Within SG4, diamond-structure elemental lead is found to have a computed E_g of 0.0 eV. When Pb (Fm-3m) is measured, the band gap is 0 eV (a metal, no gap). VAl (space group P21/m) was studied in DFT (LDA), where its density of electronic states g(E) within roughly 0.2 eV on either side of the Fermi level equals 0.723 states/eV per atom and its average v_F equals 2.608 10⁵ m/s. Within HSE06+D3, LuScTe₂BrCl (space group Pmm2) is found to have a computed E_g of 1.3 eV. Within r2SCAN+SOC, Zr₄CB₃ (space group P2/m) is found to have a density of electronic states g(E) within roughly 0.2 eV on either side of the Fermi level of 0.396 states/eV per atom. KBa₂SbO (space group P4/mmm) was studied in DFT-r2SCAN, where its hole conductivity effective mass (directional harmonic mean) equals 0.233 m_e. Ti₃RhAl₃Sn₂ (space group P6̄2m) (cell parameters taken from Sc₃RhAl₃Sn₂) was studied in PBEsol+SOC, where its net magnetization equals 0.2 μB/atom. MgPt₂In (space group Cmcm) was studied in DFT (LDA), where its atomic volume equals 16 A^3/atom. Ta₂NbMo₃ (space group P4/mmm) was studied in HSEsol, where its computed E_g equals 0.0 eV.